{"formula": "Ag", "sg": "Fm-3m", "xc": "r2SCAN + Boltzmann transport", "EMFP at 295 K (ρλ product / phonon-limited resistivity) [nm]": 49.2, "current-weighted electron mean free path at 295 K [nm]": 50.7}
{"formula": "AuCd-type MoIr", "xc": "r2SCAN + Boltzmann transport", "remark": "this method missed its lab check; the phonons aren't converged", "electron mean free path λ along a at 295 K, from the ρλ product and the phonon-limited resistivity [nm]": 5.70, "electron mean free path λ along b at 295 K, from the ρλ product and the phonon-limited resistivity [nm]": 5.41, "c-axis electron mean free path at 295 K, ρλ/ρph [nm]": 7.39, "λe along a (current-weighted, T = 295 K) [nm]": 7.18, "current-weighted electron mean free path along the b axis at 295 K [nm]": 6.62, "current-weighted electron MFP along c at 295 K [nm]": 8.03}
{"formula": "D022 Al₃Nb", "case": "D0₂₂ phase", "xc": "r2SCAN + Boltzmann transport", "remark": "this method missed its lab check", "electron mean free path λ along a at 295 K, from the ρλ product and the phonon-limited resistivity [nm]": 36.0, "c-axis electron mean free path at 295 K, ρλ/ρph [nm]": 29.6, "λe along a (current-weighted, T = 295 K) [nm]": 46.0, "current-weighted electron MFP along c at 295 K [nm]": 47.0}
{"formula": "Nb₃Be₂", "sg": "P4/mbm", "xc": "r2SCAN + spin-orbit coupling + Boltzmann transport", "remark": "the same calculation in r2SCAN missed its lab check; the mean free path is too short for Boltzmann transport to be reliable", "electron mean free path λ along a at 295 K, from the ρλ product and the phonon-limited resistivity [nm]": 2.17, "c-axis electron mean free path at 295 K, ρλ/ρph [nm]": 2.56, "λe along a (current-weighted, T = 295 K) [nm]": 2.50, "current-weighted electron MFP along c at 295 K [nm]": 2.89}
{"formula": "LaCu₂", "sg": "P6/mmm", "xc": "PBEsol + Boltzmann transport", "remark": "the same calculation in r2SCAN missed its lab check", "electron mean free path λ along a at 295 K, from the ρλ product and the phonon-limited resistivity [nm]": 6.38, "c-axis electron mean free path at 295 K, ρλ/ρph [nm]": 6.01, "λe along a (current-weighted, T = 295 K) [nm]": 6.72, "current-weighted electron MFP along c at 295 K [nm]": 6.65}
{"formula": "Ta₃Be₂", "sg": "P4/mbm", "xc": "PBEsol + Boltzmann transport", "remark": "the same calculation in r2SCAN missed its lab check; the phonons aren't converged; the mean free path is too short for Boltzmann transport to be reliable", "electron mean free path λ along a at 295 K, from the ρλ product and the phonon-limited resistivity [nm]": 2.73, "c-axis electron mean free path at 295 K, ρλ/ρph [nm]": 3.05, "λe along a (current-weighted, T = 295 K) [nm]": 3.12, "current-weighted electron MFP along c at 295 K [nm]": 3.44}
{"formula": "LiPt₇", "sg": "Fm3̄m", "xc": "PBEsol + Boltzmann transport", "remark": "the same calculation in r2SCAN missed its lab check", "EMFP at 295 K (ρλ product / phonon-limited resistivity) [nm]": 5.61, "current-weighted electron mean free path at 295 K [nm]": 6.69}
{"formula": "Zr₄Al₃", "sg": "P6/mmm", "xc": "PBEsol + Boltzmann transport", "remark": "the same calculation in r2SCAN missed its lab check", "electron mean free path λ along a at 295 K, from the ρλ product and the phonon-limited resistivity [nm]": 5.69, "c-axis electron mean free path at 295 K, ρλ/ρph [nm]": 6.96, "λe along a (current-weighted, T = 295 K) [nm]": 6.41, "current-weighted electron MFP along c at 295 K [nm]": 7.50}
{"formula": "fluorite-type PtAl2", "sg": "Fm-3m", "xc": "r2SCAN + Boltzmann transport", "remark": "this method missed its lab check", "EMFP at 295 K (ρλ product / phonon-limited resistivity) [nm]": 12.1, "current-weighted electron mean free path at 295 K [nm]": 13.6}
{"formula": "BaAg₅", "sg": "P6/mmm", "xc": "r2SCAN + spin-orbit coupling + Boltzmann transport", "remark": "the same calculation in r2SCAN missed its lab check", "electron mean free path λ along a at 295 K, from the ρλ product and the phonon-limited resistivity [nm]": 5.34, "c-axis electron mean free path at 295 K, ρλ/ρph [nm]": 7.00, "λe along a (current-weighted, T = 295 K) [nm]": 6.76, "current-weighted electron MFP along c at 295 K [nm]": 7.75}
{"formula": "WRh₃", "sg": "P6₃/mmc", "xc": "r2SCAN + spin-orbit coupling + Boltzmann transport", "remark": "the same calculation in r2SCAN missed its lab check", "electron mean free path λ along a at 295 K, from the ρλ product and the phonon-limited resistivity [nm]": 4.88, "c-axis electron mean free path at 295 K, ρλ/ρph [nm]": 4.21, "λe along a (current-weighted, T = 295 K) [nm]": 6.65, "current-weighted electron MFP along c at 295 K [nm]": 5.60}
{"formula": "B19 AuCd", "sg": "Pmma", "xc": "r2SCAN + Boltzmann transport", "remark": "this method missed its lab check", "electron mean free path λ along a at 295 K, from the ρλ product and the phonon-limited resistivity [nm]": 13.0, "electron mean free path λ along b at 295 K, from the ρλ product and the phonon-limited resistivity [nm]": 11.4, "c-axis electron mean free path at 295 K, ρλ/ρph [nm]": 11.8, "λe along a (current-weighted, T = 295 K) [nm]": 13.4, "current-weighted electron mean free path along the b axis at 295 K [nm]": 12.2, "current-weighted electron MFP along c at 295 K [nm]": 12.2}
{"formula": "MgNiGe", "sg": "Pnma", "xc": "PBEsol + Boltzmann transport", "remark": "the same calculation in r2SCAN missed its lab check", "electron mean free path λ along a at 295 K, from the ρλ product and the phonon-limited resistivity [nm]": 7.13, "electron mean free path λ along b at 295 K, from the ρλ product and the phonon-limited resistivity [nm]": 8.13, "c-axis electron mean free path at 295 K, ρλ/ρph [nm]": 9.29, "λe along a (current-weighted, T = 295 K) [nm]": 8.65, "current-weighted electron mean free path along the b axis at 295 K [nm]": 9.57, "current-weighted electron MFP along c at 295 K [nm]": 11.3}
{"formula": "alpha-Ta", "xc": "r2SCAN + spin-orbit coupling + Boltzmann transport", "remark": "the mean free path is too short for Boltzmann transport to be reliable", "EMFP at 295 K (ρλ product / phonon-limited resistivity) [nm]": 3.02, "current-weighted electron mean free path at 295 K [nm]": 3.36}
{"formula": "WAlB MAB phase", "xc": "r2SCAN + Boltzmann transport", "remark": "this method missed its lab check", "electron mean free path λ along a at 295 K, from the ρλ product and the phonon-limited resistivity [nm]": 12.0, "electron mean free path λ along b at 295 K, from the ρλ product and the phonon-limited resistivity [nm]": 9.52, "c-axis electron mean free path at 295 K, ρλ/ρph [nm]": 11.9, "λe along a (current-weighted, T = 295 K) [nm]": 13.8, "current-weighted electron mean free path along the b axis at 295 K [nm]": 10.5, "current-weighted electron MFP along c at 295 K [nm]": 13.9}
{"formula": "Li₅Ni₃N₃", "sg": "P6̄2m", "xc": "r2SCAN + Boltzmann transport", "remark": "this method missed its lab check", "electron mean free path λ along a at 295 K, from the ρλ product and the phonon-limited resistivity [nm]": 40.8, "c-axis electron mean free path at 295 K, ρλ/ρph [nm]": 42.9, "λe along a (current-weighted, T = 295 K) [nm]": 43.3, "current-weighted electron MFP along c at 295 K [nm]": 43.8}